r²SCAN predicts that a silver dopant on an aluminum site ($\mathrm{Ag_{Al}}$) in monoclinic YAl$_3$N$_4$ (space group Cm) (atomically ordered alloy, substitution at the 2a Wyckoff site, 4 neighbouring N atoms, average site–N distance 1.96 Å) has a net atomic charge of Ag from Bader analysis, defect charge state +4 of 0.47 e, a net atomic charge of Ag from Bader analysis, defect charge state +3 of 0.35 e, a net atomic charge of Ag from Bader analysis, defect charge state 0 of 0.47 e, a net atomic charge of Ag from Bader analysis, defect charge state -1 of 0.42 e and a net atomic charge of Ag from Bader analysis, defect charge state -2 of 0.26 e. r²SCAN predicts that a silver dopant on a carbon site ($\mathrm{Ag_{C}}$) in orthorhombic Si$_2$CN$_4$ (space group Aea2) has a net atomic charge of Ag from Bader analysis, defect charge state +1 of 0.75 e, a net atomic charge of Ag from Bader analysis, defect charge state -1 of 0.63 e and a net atomic charge of Ag from Bader analysis, defect charge state -3 of 0.38 e. r²SCAN gives a silver interstitial defect ($\mathrm{Ag_{i}}$) in zinc blende CdS a net atomic charge of Ag from Bader analysis, defect charge state +1 of 0.34 e. r2SCAN+rVV10 gives a top Ag atom (originally bonded to 4 Cl) carrying 1 THF on AgCl(100) facet (1.81 nm² surface cell) (remark: the whole slab distorted, so it may not be the real surface) a Bader charge on Ag of 0.63 e, a total ligand charge by Bader partitioning of 0.03 e, an outward movement of the Ag atom of 0.09 Å, a smallest bond length linking the silver atom to the surface of 2.64 Å and a number of remaining Ag–surface bonds of 4.